{"compound": "La2Ir2Al3", "space_group": "C2/m", "method": "r2SCAN meta-GGA", "permittivity at 633 nm (ε1)": -1.4, "permittivity at 633 nm (ε2)": 15}